We ran harmonic transition-state theory on rev-vdW-DF2 on acac loss from adsorbed Ir(acac)(CO)$_2$, giving Ir(CO)$_2$* and acac*, over Ir(111) at a precoverage of 5.6 CO per nm² (1.61 nm² cell, acac: acetylacetonate) (remark: this method missed its lab check on clean surfaces' barriers; DFT didn't follow the whole path; may be too fast, as any rise to the separated fragments isn't counted) and found that its log10 k$_f$(200 °C) in s⁻¹ is 2.8, its log10 k$_f$(300 °C) in s⁻¹ is 4.6, its log10 k$_f$(400 °C) in s⁻¹ is 5.9 and its log10 γ (reaction probability per gas-phase collision with the surface, no blocking by the layer, 300 °C) is 0.0.
When the reaction Rh(C2H4)2(acac)* → Rh(CH3C(O)CHC(CH2)O)(C2H4)2* + H* on Rh(211) precovered with 11.2 B per nm² (1.78 nm² cell, acac: acetylacetonate) is calculated with harmonic transition-state theory on r2SCAN+rVV10//rev-vdW-DF2 (remark: the same calculation in rev-vdW-DF2 missed its lab check on clean surfaces' barriers; the slab's lower magnetic state isn't used; may be too fast, as any rise to the separated fragments isn't counted), the log10 k$_f$(200 °C) in s⁻¹ is 7.5, the log10 k$_f$(300 °C) in s⁻¹ is 8.5, the log10 k$_f$(400 °C) in s⁻¹ is 9.2 and the base-10 logarithm of the reactive sticking coefficient at 300 °C is 0.0.
When the reaction Al(CH2CHCH2)(C2H5)2* → Al(CH2CHCH2)(C2H5)* + C2H5* on Al-terminated NiAl(100) is calculated with harmonic transition-state theory on rev-vdW-DF2 (remark: this method missed its lab check on barriers), the log10 k$_f$(200 °C) in s⁻¹ is 7.9, the log10 k$_f$(300 °C) in s⁻¹ is 8.9, the log10 k$_f$(400 °C) in s⁻¹ is 9.5, the log10 of the site-normalized backward rate constant in s⁻¹ at unit coverages, 300 °C is 1.5 and the base-10 logarithm of the reactive sticking coefficient at 300 °C is 0.0.
We ran harmonic transition-state theory on optB88-vdW//rev-vdW-DF2 on the reaction Mo((CH$_3$)$_3$CN)2Cl$_2$* → Mo((CH$_3$)$_3$CN)Cl$_2$* + (CH$_3$)$_3$CN* on Mo(110) precovered with 24.0 B per nm² (simulation cell of 1.75 nm² in the surface plane) (remark: the same calculation in rev-vdW-DF2 missed its lab check on clean surfaces' barriers; an adsorbed state may be short-lived; the barrier may be far too high, as the path may not begin at the reactant's lowest pose; the search may have missed a lower arrangement of the layer; may be too fast, as any rise to the separated fragments isn't counted) and found that its log10 k$_f$(200 °C) in s⁻¹ is -5.4, its log10 k$_f$(300 °C) in s⁻¹ is -1.7 and its log10 k$_f$(400 °C) in s⁻¹ is 1.0.
When Al(CH$_3$)$_2$Cl* ⟶ Al(CH$_3$)$_2$* + Cl* on a 8.6 nm⁻² Cl-precovered, Al-terminated Al$_3$Ta(110) surface (simulation cell of 1.4 nm² in the surface plane) is calculated with harmonic transition-state theory on optB88-vdW//rev-vdW-DF2 (remark: the same calculation in rev-vdW-DF2 missed its lab check on clean surfaces' barriers; the surface itself rearranges; an adsorbed state may be short-lived; the layer has a lower arrangement that the search missed; the layer rearranges into a higher form than its reference, and a lower one may exist; may include a further rebuilding of the surface; may be too fast, as any rise to the separated fragments isn't counted; the reactant is unbound in this method, so this means little), the log10 k$_f$(200 °C) in s⁻¹ is 5.4, the log10 k$_f$(300 °C) in s⁻¹ is 7.0 and the log10 k$_f$(400 °C) in s⁻¹ is 8.1.
We ran harmonic transition-state theory on rev-vdW-DF2 on the reaction Al(CH3CH(CH2)CH3)2* + RuCl2(CO)3* → Al(CH3CH(CH2)CH3)2Cl* + RuCl(CO)3* on Al/Ru-terminated RuAl(110) (remark: this method missed its lab check on barriers; the saddle has no imaginary mode on a rigid slab) and found that its log10 of the forward rate constant in site⁻¹ s⁻¹ at 200 °C and unit coverages is 11.0, its log10 of the forward rate constant in site⁻¹ s⁻¹ at 300 °C and unit coverages is 11.2, its log10 of the forward rate constant in site⁻¹ s⁻¹ at 400 °C and unit coverages is 11.4 and its log10 of the site-normalized backward rate constant in s⁻¹ at unit coverages, 300 °C is 4.5.
When the elementary step Si$_3$H$_8$* → SiH$_3$SiH$_2$SiH$_2$* + H* on the Co/Si-terminated CoSi(100) surface precovered by 0.6 iPr-dad nm⁻² (1.56 nm² cell, iPr-dad: 1,4-diisopropyl-1,4-diazabutadiene) is calculated with harmonic transition-state theory on RPBE//rev-vdW-DF2 (remark: an adsorbate has partly split; an adsorbed state may be short-lived; it may split as it lands), the log10 k$_f$(200 °C) in s⁻¹ is 13.0, the log10 k$_f$(300 °C) in s⁻¹ is 13.1 and the log10 k$_f$(400 °C) in s⁻¹ is 13.1.
We ran harmonic transition-state theory on rev-vdW-DF2 on the reaction Ru(acac)2(CO)2* → Ru(acac)2(CO)* + CO* on Ru(0001) precovered with 5.0 CH3 per nm² (1.59 nm² cell, acac: acetylacetonate) (remark: this method missed its lab check on clean surfaces' barriers; may be too fast, as any rise to the separated fragments isn't counted) and found that its log10 k$_f$(200 °C) in s⁻¹ is 10.3, its log10 k$_f$(300 °C) in s⁻¹ is 10.7 and its log10 k$_f$(400 °C) in s⁻¹ is 11.0.
When the reaction ZrCp2* → Zr(Cp)* + (Cp)* on Al-terminated D023-ZrAl3(110) is calculated with harmonic transition-state theory on optB88-vdW//rev-vdW-DF2 (remark: the same calculation in rev-vdW-DF2 missed its lab check on barriers; the saddle is mainly another motion than the bond's breaking), the log10 k$_f$(200 °C) in s⁻¹ is 10.3, the log10 k$_f$(300 °C) in s⁻¹ is 10.8, the log10 k$_f$(400 °C) in s⁻¹ is 11.1 and the log10 of the site-normalized backward rate constant in s⁻¹ at unit coverages, 300 °C is 6.1.
We ran harmonic transition-state theory on rev-vdW-DF2 on the reaction Ti(N(CH3)2)2Cl2* → Ti(CH3NCH2)(N(CH3)2)Cl2* + H* on Si-terminated C54-TiSi2(111) precovered with 7.3 CH3 per nm² (simulation cell of 1.36 nm² in the surface plane) (remark: this method missed its lab check on clean surfaces' barriers; the surface itself rearranges; the layer rearranges into a lower form than its reference; an adsorbed state may be short-lived; the layer has a lower arrangement that the search missed; counts from the reactant's rearranged layer; may include a further rebuilding of the surface; may be too fast, as any rise to the separated fragments isn't counted) and found that its log10 k$_f$(200 °C) in s⁻¹ is -2.0, its log10 k$_f$(300 °C) in s⁻¹ is 0.5 and its log10 k$_f$(400 °C) in s⁻¹ is 2.3.
We ran harmonic transition-state theory on RPBE//rev-vdW-DF2 on the dissociation of adsorbed PH$_2$ into adsorbed PH and H on Mo/Si-terminated tetragonal MoSi$_2$(110) (remark: the saddle is mainly another motion than the bond's breaking) and found that its log10 k$_f$(200 °C) in s⁻¹ is 7.8, its log10 k$_f$(300 °C) in s⁻¹ is 8.8, its log10 k$_f$(400 °C) in s⁻¹ is 9.6 and its log10 of the site-normalized backward rate constant in s⁻¹ at unit coverages, 300 °C is 5.6.
When bond scission in SiH$_3$N(CH$_3$)$_2$* to give N(CH$_3$)$_2$* and SiH$_3$* on Si-terminated NbSi$_2$(10$\bar{1}$2) with a pre-existing F adlayer of 16.3 atoms per nm² (simulation cell of 1.53 nm² in the surface plane) is calculated with harmonic transition-state theory on optB88-vdW//rev-vdW-DF2 (remark: the same calculation in rev-vdW-DF2 missed its lab check on clean surfaces' barriers; the surface itself rearranges; it may split as it lands; the layer has a lower arrangement that the search missed; a structure isn't fully relaxed; the layer rearranges into a higher form than its reference, and a lower one may exist; may include a further rebuilding of the surface; the barrier may be too low, as DFT didn't follow the whole path; may be too fast, as any rise to the separated fragments isn't counted), the log10 k$_f$(200 °C) in s⁻¹ is -12.3, the log10 k$_f$(300 °C) in s⁻¹ is -8.1 and the log10 k$_f$(400 °C) in s⁻¹ is -5.0.